Calculated properties

Task: estimate the PBE0-D3(BJ) result for the gas-phase reaction Al(iPr)3 + NH3 → Al(iPr)2(NH2) + C3H8 (remark: not checked against measurements).
Answer: reaction enthalpy ΔHr at T = 298 K -114.0 kJ/mol and ΔS_rxn at 298 K and 1 bar 5 J/(mol K)

Q: What does ωB97M(2)//PBE0-D3(BJ) give for the gas-phase reaction SiH3Br → SiHBr + H2 (remark: not checked against measurements)?
A: The reaction enthalpy ΔrH at T = 298 K is 193.5 kJ/mol.

Task: estimate the PBE0-D3(BJ) result for the gas-phase reaction InMe2(NMe2) → InHMe2 + MeN=CH2 (remark: not checked against measurements).
Answer: reaction enthalpy ΔHr at T = 298 K 120.6 kJ/mol and ΔS_rxn at 298 K and 1 bar 170 J/(mol K)

Task: estimate the CCSD(T)//PBE0-D3(BJ) result for the gas-phase reaction Ta(nBu)Cl4 → TaHCl4 + C4H8 (C4H8: 1-butene) (remark: not checked against measurements).
Answer: reaction enthalpy ΔHr at T = 298 K 115.9 kJ/mol

Q: What does r2SCAN-D4//ωB97X-D3(BJ) give for the gas-phase reaction between MoO2F2 and SiH4 yielding the addition product MoO(SiH3)(OH)F2 (remark: not checked against measurements)?
A: The enthalpy change of the reaction at 298 K is 49.2 kJ/mol.

Q: What does PW6B95-D3(BJ)//ωB97X-D3(BJ) give for the gas-phase oxidative addition Ru(Me-amd)2(CO) + NH3 → RuH(Me-amd)2(NH2)(CO) (Me-amd: N,N'-dimethylacetamidinate) (remark: the same calculation in ωB97M-V missed its lab check on transition metals' reaction enthalpies; a species has a lower, rearranged form)?
A: The enthalpy change of the reaction at 298 K is 72.0 kJ/mol.

Task: estimate the PBE0-D3(BJ) result for the gas-phase reaction WI6 + H2O → WI5(OH) + HI (remark: not checked against measurements).
Answer: reaction enthalpy ΔHr at T = 298 K 2.8 kJ/mol and ΔS_rxn at 298 K and 1 bar 20 J/(mol K)

Task: estimate the r2SCAN-D4//ωB97X-D3(BJ) result for the abstraction ScCl3(g) + SiCl3(g) → ScCl2(g) + SiCl4(g) (remark: the same calculation in ωB97M-V missed its lab check on transition metals' reaction enthalpies).
Answer: enthalpy change of the reaction at 298 K 66.8 kJ/mol

Task: estimate the ωB97M(2)//PBE0-D3(BJ) result for the gas-phase reaction Al(CH3CH(CH2)CH3)2(N(CH3)2) → Al(CH3CH(CH2)CH3)(CH3CHCH2)(N(CH3)2) + CH3 (remark: not checked against measurements).
Answer: reaction enthalpy ΔrH at T = 298 K 344.3 kJ/mol

Task: estimate the CCSD(T)//ωB97X-D3(BJ) result for the abstraction GeCl4(g) + SiH3(g) → GeCl3(g) + SiH3Cl(g).
Answer: enthalpy change of the reaction at 298 K -63.9 kJ/mol

Task: estimate the ωB97M(2)//PBE0-D3(BJ) result for the gas-phase reaction ZrCp(NMe2)3 + HF → ZrCpF(NMe2)2 + HNMe2 (remark: not checked against measurements).
Answer: reaction enthalpy ΔHr at T = 298 K -117.8 kJ/mol

Q: What does r2SCAN-D4//ωB97X-D3(BJ) give for the gas-phase protolysis CoCp2 + CH3OH → Co(CH3O)Cp + CpH (remark: the same calculation in ωB97M-V missed its lab check on transition metals' reaction enthalpies)?
A: The enthalpy change of the reaction at 298 K is 125.8 kJ/mol.

Q: What does PBE0-D3(BJ) give for the gas-phase reaction SiMe3Et → SiHMe3 + C2H4 (remark: not checked against measurements)?
A: The reaction enthalpy ΔHr at T = 298 K is 142.0 kJ/mol and the ΔS_rxn at 298 K and 1 bar is 145 J/(mol K).

Task: estimate the optB88-vdW//PBE0-D3(BJ) result for the gas-phase reaction CFCOH → CFCO + H.
Answer: reaction enthalpy ΔrH at T = 298 K 237.9 kJ/mol

Q: What does ωB97M-V//PBE0-D3(BJ) give for the gas-phase reaction Al(C2H5)3 → AlH(C2H5)2 + C2H4 (remark: this method missed its lab check)?
A: The reaction enthalpy ΔrH at T = 298 K is 120.7 kJ/mol.

Q: What does ωB97M-V//PBE0-D3(BJ) give for the gas-phase reaction Si(CH3)3(OCH(CH2N(CH3)2)(CH3)) → Si(CH3)3(OC(CH2)(CH3)) + HN(CH3)2 (remark: not checked against measurements)?
A: The reaction enthalpy ΔrH at T = 298 K is 61.9 kJ/mol.

Q: What does PW6B95-D3(BJ)//ωB97X-D3(BJ) give for the gas-phase ligand exchange Ir(acac)(CO)2 + SiH(CH3)3 → IrH(CO)2 + Si(CH3)3(OC(CH3)(CHC(CH3)(O))) (acac: acetylacetonate) (remark: not checked against measurements)?
A: The enthalpy change of the reaction at 298 K is 130.1 kJ/mol.

Q: What does PBE0-D3(BJ)//ωB97X-D3(BJ) give for the gas-phase oxidative addition PtCl2(CO) + CH3OH → PtH(CH3O)Cl2(CO) (remark: the same calculation in ωB97M-V missed its lab check on transition metals' reaction enthalpies)?
A: The enthalpy change of the reaction at 298 K is 51.5 kJ/mol.

Q: What does PBE0-D3(BJ) give for the gas-phase reaction Ga(acac)3 + H2O → Ga(OH)(acac)2 + Hacac (acac: acetylacetonato) (remark: not checked against measurements)?
A: The reaction enthalpy ΔHr at T = 298 K is 54.0 kJ/mol and the ΔS_rxn at 298 K and 1 bar is 65 J/(mol K).

Task: estimate the ωB97M-V//PBE0-D3(BJ) result for the gas-phase reaction Se(NEt2)2 → SeH(NEt2) + EtN=CHMe (remark: not checked against measurements).
Answer: reaction enthalpy ΔHr at T = 298 K 30.9 kJ/mol, reaction Gibbs energy, ΔrG, at T = 298 K and p = 1 bar -28 kJ/mol, reaction Gibbs energy, ΔrG, at T = 500 K and p = 1 bar -70 kJ/mol and reaction Gibbs energy, ΔrG, at T = 700 K and p = 1 bar -112 kJ/mol

Q: What does ωB97M(2)//PBE0-D3(BJ) give for the gas-phase reaction AsCl3 + H2O → AsCl2(OH) + HCl (remark: not checked against measurements)?
A: The reaction enthalpy ΔHr at T = 298 K is 10.6 kJ/mol.

Q: What does ωB97M-V//ωB97X-D3(BJ) give for the gas-phase reaction MoO2Br2 + SiH(NH2)3 → MoH(O)(OSi(NH2)3)Br2 (second reactant: a molecular model of a hydride on nitride; surface modeled: silicon nitride) (remark: not checked against measurements; the new group bends back onto the metal, which a surface may not allow)?
A: The enthalpy change of the reaction at 298 K is -118.3 kJ/mol, the reaction Gibbs free energy (T = 100 °C, p = 1 bar) is -48.1 kJ/mol, the reaction Gibbs free energy (T = 200 °C, p = 1 bar) is -28.6 kJ/mol, the reaction Gibbs free energy (T = 300 °C, p = 1 bar) is -9.2 kJ/mol and the reaction Gibbs free energy (T = 400 °C, p = 1 bar) is 10.1 kJ/mol.

Q: What does CCSD(T)//PBE0-D3(BJ) give for the gas-phase reaction IrCl(cod) + NH3 → Ir(NH2)(cod) + HCl (cod: 1,5-cyclooctadiene) (remark: not checked against measurements; a species has a lower, rearranged form)?
A: The reaction enthalpy ΔHr at T = 298 K is 110.2 kJ/mol.

Q: What does CCSD(T)//PBE0-D3(BJ) give for the gas-phase reaction ZrCp2Me2 + NH3 → ZrCpMe2(NH2) + CpH (remark: not checked against measurements)?
A: The reaction enthalpy ΔHr at T = 298 K is 114.4 kJ/mol.

Q: What does PBE0-D3(BJ) give for the gas-phase reaction Al(CH3CH(CH3)O)I2 → AlI2 + CH3CH(CH3)O (remark: not checked against measurements)?
A: The reaction enthalpy ΔrH at T = 298 K is 432.5 kJ/mol and the ΔS_rxn (298 K, 1 bar) is 180 J/(mol K).

Q: What does PBE0-D3(BJ) give for the gas-phase reaction SiH3(NMe2) + H2O → SiH3(OH) + HNMe2 (remark: not checked against measurements)?
A: The reaction enthalpy ΔHr at T = 298 K is -31.1 kJ/mol and the ΔS_rxn at 298 K and 1 bar is 14 J/(mol K).

Task: estimate the PW6B95-D3(BJ)//ωB97X-D3(BJ) result for the gas-phase oxidative addition Rh(C2H4)Cp + SiH2Cl2 → Rh(SiH2Cl)(C2H4)CpCl (remark: the same calculation in ωB97M-V missed its lab check on transition metals' reaction enthalpies).
Answer: enthalpy change of the reaction at 298 K -125.9 kJ/mol

Task: estimate the ωB97M(2)//PBE0-D3(BJ) result for the gas-phase reaction In(NMe2)3 + H2O → In(NMe2)2(OH) + HNMe2 (remark: not checked against measurements).
Answer: reaction enthalpy ΔHr at T = 298 K -27.9 kJ/mol

Task: estimate the ωB97M-V//PBE0-D3(BJ) result for the gas-phase reaction B(NEt2)3 → BH(NEt2)2 + EtN=CHMe (remark: not checked against measurements).
Answer: reaction enthalpy ΔHr at T = 298 K 136.0 kJ/mol, reaction Gibbs energy, ΔrG, at T = 298 K and p = 1 bar 72 kJ/mol, reaction Gibbs energy, ΔrG, at T = 500 K and p = 1 bar 25 kJ/mol and reaction Gibbs energy, ΔrG, at T = 700 K and p = 1 bar -21 kJ/mol

Q: What does optB88-vdW//PBE0-D3(BJ) give for the gas-phase reaction Si3H8 → SiH3SiH + SiH4?
A: The reaction enthalpy ΔrH at T = 298 K is 221.4 kJ/mol.

Task: estimate the r2SCAN-D4//ωB97X-D3(BJ) result for the gas-phase reaction between TaF5 and SiCl2 yielding the insertion product Ta(SiCl2F)F4 (remark: the same calculation in ωB97M-V missed its lab check on transition metals' reaction enthalpies).
Answer: enthalpy change of the reaction at 298 K -110.1 kJ/mol

Task: estimate the PBE0-D3(BJ) result for the gas-phase reaction TiCp(OMe)3 + SiH4 → TiCpH(OMe)2 + SiH3(OMe) (remark: not checked against measurements).
Answer: reaction enthalpy ΔHr at T = 298 K 43.2 kJ/mol and ΔS_rxn at 298 K and 1 bar 20 J/(mol K)